GdCu2In, slab cut parallel to the (110) plane, ~9 Å thick, outermost Gd replaced by Lu by DFT (PBEsol) => net magnetic moment 0.90 μB per atom